| Compound | Space group | System | Method | Remark | D(E) averaged from about 0.4 eV below to about 0.4 eV above EF [states/eV per atom] |
|---|---|---|---|---|---|
| Pt6ZnMg3Si2 | #160 | - | HSE | - | 0.193 |
| Pt3TaS4Se4 | #156 | iodine substituting for sulfur (site 4 of 4), 1 in 12 | r2SCAN+D3(BJ) | - | 0.200 |
| Al4Pd2RuLa | #166 | neutral antisite palladium on the aluminum sublattice (13-fold site), 32-atom cell | HSE | - | 0.306 |
| Al7Ag2Mg3 | #166 | tin substituting for aluminum (7-fold site), 1 in 28 | optB88-vdW | doubtful | 0.341 |
| Cu3MoSe4 | #215 | - | HSE03 | - | 0.626 |
| CuAg7 | #123 | neutral boron interstitial defect, 32-atom cell | r2SCAN+SOC | - | 0.268 |
| Zr2AgS4 | Fd-3m | Cl substituting for S, 1 in 32 | HISS | - | 0.323 |
| CuZr2Ge4 | #63 | aluminum substituting for germanium (site 2 of 4), 12.5% Al | r2SCAN+D3(BJ)+SOC | - | 0.318 |